{"formula": "loss of H⁺ and H₂O from [Ce(C₂H₄NO₂)₂(H₂O)₅]⁺ to give [Ce(C₂H₄NO₂)₂(OH)(H₂O)₃] in water", "case": "ligand, in any protonation state: glycinate", "xc": "LC-ωPBE-D3(BJ)/SMD//B3LYP-D4 with no outer waters and a literature proton hydration energy", "remark": "the same calculation in ωB97M-V/SMD missed its lab check; the method's mean absolute error on like measurements is 4.1 log units", "pKa at 25 °C": 12.6}
{"formula": "zincblende GaP", "sg": "F4̄3m", "case": "Rh on the Ga site, net spin 1 μB at charge +1 and 0 μB at charge 0", "xc": "HISS", "remark": "the spin is unsure; a lower electronic state was found; such values missed their lab check", "relaxation energy (charge +1, from the geometry of charge 0) [eV]": 0.29, "Huang Rhys factor (charge +1, from the geometry of charge 0)": 26, "effective phonon energy (charge +1, along the +1/0 configuration coordinate) [meV]": 10, "relaxation energy (charge 0, from the geometry of charge +1) [eV]": 0.29, "Huang Rhys factor (charge 0, from the geometry of charge +1)": 18, "effective phonon energy (charge 0, along the +1/0 configuration coordinate) [meV]": 15}
{"formula": "bare β-Ga2O3(010)", "case": "surface O atom (bonded to 2 Ga, and to Mo of the adsorbate; 0.2 Å below the adsorbate-free surface's top heavy atom) beside reacted MoF6 (split into F4Mo (on Ga and O) and 2 × F (on Ga)), coverage 0.73 per nm²", "xc": "r²SCAN on r²SCAN+rVV10 geometries", "remark": "the surface is metastable, as it has a lower form; other products may be lower", "Bader charge of O (ground state) [e]": -1.05}
{"formula": "reactant complex of the gas-phase insertion SiH(N(CH3)2)3 + GeH2 → CH3N(CH3)Si(GeH3)(N(CH3)2)N(CH3)CH3", "case": "singlet", "xc": "PBE0-D3(BJ)//ωB97X-D3(BJ)", "remark": "not checked against measurements", "enthalpy at 298 K relative to the separated reactants [kJ/mol]": -101.9}